First-principles data

monoclinic hafnium oxide, C dopant on an O site next to a Ca dopant on a Hf site, defect charge +2, O site with CN = 3, host d(O–Hf) = 2.04–2.14 Å
functional: r²SCAN
q_Bader(Hf) for one atom 3.8 Å from the defect center: 2.64 e
q_Bader(Hf) for one atom 3.9 Å from the defect center: 2.64 e
q_Bader(O) for one atom 3.9 Å from the defect center: -1.35 e
q_Bader(O) for one atom 4.7 Å from the defect center: -1.33 e